Computed values

Compound  Symmetry  Case  Method  Theoretical max. energy gap near E_F [eV]  Theoretical ε(lowest unoccupied) − ε(highest occupied) [eV]
half-Heusler PdZrGe  -  -  LAK  0.855  0.855
Li2RbCsSe2  #99  v_Cs^{×} center, supercell size: 48 atoms  LDA  2.110  0.000